First-principles data

We ran GGA-PBEsol on VZnGa (space group P6₃/mmc) and found that its density of states within about 0.2 eV of the Fermi energy is 0.626 states/eV per atom, its spin polarization near the Fermi level is 43.66 %, its maximum local spin moment is 0.945 μ_B, its magnetocrystalline anisotropy energy (positive for an easy axis) is -0.066 meV per atom, its magnetocrystalline anisotropy energy density (positive for an easy axis) is -0.770 MJ/m³ and its μ_orb of the most magnetic element is -0.015 μ_B. We ran DFT-LDA on Co₃Pt₅ (space group P4/mmm) and found that its density of states within about 0.2 eV of the Fermi energy is 1.048 states/eV per atom, its spin polarization near the Fermi level is -43.93 %, its maximum local spin moment is 1.885 μ_B and its μ_orb of the most magnetic element is 0.039 μ_B. When Hf₂Mn₄Al₃ (space group P-3m1) (in the unit cell of Ti₂Mn₄Al₃) is calculated with GGA-PBEsol, the density of states within about 0.2 eV of the Fermi energy is 0.642 states/eV per atom, the spin polarization near the Fermi level is -86.74 %, the maximum local spin moment is 1.205 μ_B, the magnetocrystalline anisotropy energy (positive for an easy axis) is 0.178 meV per atom, the magnetocrystalline anisotropy energy density (positive for an easy axis) is 2.244 MJ/m³ and the μ_orb of the most magnetic element is 0.011 μ_B. When Pt2AgCu2 (space group I4mm) (on the lattice of Co2AgCu2) is calculated with GGA-PBEsol, the density of states within about 0.2 eV of the Fermi energy is 0.646 states/eV per atom. When TiIr (space group P4/mmm) is calculated with HSEsol, the density of states within about 0.2 eV of the Fermi energy is 0.590 states/eV per atom and the avg. Fermi velocity vF is 5.813 10⁵ m/s. When MgPd₃ (space group Pmmn) (at a pressure of 12 GPa) is calculated with GGA-PBEsol, the density of states within about 0.2 eV of the Fermi energy is 0.728 states/eV per atom. We ran GGA-PBEsol on TaCr₂CN₂ (space group P3m1) and found that its density of states within about 0.2 eV of the Fermi energy is 0.355 states/eV per atom. When Nb₃MoN₄ (space group P-6m2) (biaxial ε∥ = +0.5%, (0001) plane) is calculated with rev-vdW-DF2, the density of states within about 0.2 eV of the Fermi energy is 0.293 states/eV per atom, the elastic strain energy is 1.124 meV per atom and the ⟨σ∥⟩ (tension positive) is 3.403 GPa. We ran DFT-LDA on copper antimony ditelluride (space group Cmmm) and found that its density of states within about 0.2 eV of the Fermi energy is 0.492 states/eV per atom. We ran HSE on SnCdTeSe (space group P4/mmm) (at a pressure of 1 GPa) and found that its density of states within about 0.2 eV of the Fermi energy is 0.130 states/eV per atom. When VRh (space group Cmmm) (-2.25% strain applied along the [010] axis) is calculated with WC, the density of states within about 0.2 eV of the Fermi energy is 0.829 states/eV per atom and the avg. Fermi velocity vF is 2.653 10⁵ m/s. When GaBi (space group Pm-3m) is calculated with DFT-LDA, the density of states within about 0.2 eV of the Fermi energy is 0.529 states/eV per atom and the avg. Fermi velocity vF is 12.45 10⁵ m/s. We ran BLYP on D022 TaPd₃ (space group I4/mmm) (biaxial ε∥ = +1%, (110) plane) and found that its density of states within about 0.2 eV of the Fermi energy is 0.398 states/eV per atom and its avg. Fermi velocity vF is 5.082 10⁵ m/s. When NbPd₂ (space group Immm) (+1% strain applied along the [100] axis) is calculated with GGA-PBEsol, the density of states within about 0.2 eV of the Fermi energy is 0.619 states/eV per atom, the avg. Fermi velocity vF is 5.372 10⁵ m/s, the elastic strain energy is 0.962 meV per atom and the applied uniaxial stress (σ > 0 for tension) is 1.785 GPa. We ran SCAN on germanium(II) selenide (space group P6₃/mmc) (biaxial ε∥ = -2.4%, (10-10) plane) and found that its density of states within about 0.2 eV of the Fermi energy is 0.163 states/eV per atom and its avg. Fermi velocity vF is 4.260 10⁵ m/s. We ran DFT-LDA on RhPt3Pd2 (space group P4/mmm) and found that its density of states within about 0.2 eV of the Fermi energy is 1.894 states/eV per atom.